Simulation summary

| Formula | Space group | Case | Theory | Remark | Result |
|---|---|---|---|---|---|
| Ba2InBi | Amm2 | (110) surface, 7.2 Å film | PET-OMAD-S (machine-learned potential) | - | surface energy 0.36 J/m² |
| CaCl2-type O2Ti | Pnnm | H(O), -1.5% equibiaxial strain parallel to (100), H doping level 3.12% | PBE | - | lattice constant a 4.574 Å; lattice constant b 4.737 Å; lattice constant c 2.919 Å; mean distance from the doped site to its 3 nearest neighbours 2.106 Å; change in volume per atom 0.187 % |
| MoNaO2(11-20) slab | R-3m | 4.2 Å thick film | PBE | - | work function 2.35 eV |
| BNbO4(110) slab | I4_1/amd | 6.6 Å thick film | MACE-MPA-0 (machine-learned potential) | - | surface energy 1.27 J/m² |
| Mg2O4Sn | Pbam | - | PBE | - | calculated band gap 2.88 eV |
| AuCuSi4Ti2 | P-4m2 | Ta(Ti), substituted fraction x = 1/8 | PBEsol | - | lattice constant a 3.619 Å; lattice constant c 8.696 Å; mean distance from the doped site to its 12 nearest neighbours 2.787 Å; change in volume per atom 0.424 % |
| N3Ti2Zr | I4/mmm | W(Ti), substituted fraction x = 1/10 | PBE | - | substitution energy 3.36 eV |
| C7Ge4Si | Cm | - | LDA | doubtful: it includes the strain energy of another functional's geometry | energy of mixing from Si5C7 and Ge5C7 in the Cm structure 97.88 meV/atom |
| InN6Sc5 | C2/m | - | PBEsol | - | shortest distance between two atoms 2.186 Å |
| Ba2I2O | Ibam | - | MACE-MPA-0 (machine-learned potential) | - | shear modulus (Hill average) 10.28 GPa; Young's modulus (Hill average) 26.89 GPa; highest zone-centre vibration of the computed cell 376.1 cm⁻¹; Poisson's ratio (Hill average) 0.307; longitudinal speed of sound in a polycrystal 2.762 km/s; transverse speed of sound in a polycrystal 1.456 km/s |
| NaCl-type SrTe(110) slab | - | 11.7 Å thick film | PBE | doubtful: it includes the strain energy of another functional's geometry | surface energy 0.57 J/m² |
| Ge2Si2TaTi | C2 | - | PET-OMAD-S (machine-learned potential) | - | volume 14.8 Å³ per atom |
| Bi4Te2Se | R-3m | neutral Bi-on-Te antisite, 28-atom cell, from the pure elements | r2SCAN | doubtful: it includes the strain energy of another functional's geometry | formation energy 0.71 eV |
| hcp Fe(0001) slab | - | 7.6 Å thick film | LDA | doubtful | mean distance to the nearest neighbour 2.308 Å; distance between the film's outermost nuclei 5.600 Å; shortest distance between two atoms 2.308 Å |
| MoS2Se2W | Cm | ultrathin sheet, 2 monolayers | r2SCAN+D3(BJ) | - | electron effective mass 0.46 electron masses |
| CGeSiSn | P3m1 | neutral Va(Ge), 36 atoms per supercell | PBE+D3(BJ) | - | density of states within about 0.4 eV of the Fermi level 0.144 states/eV per atom |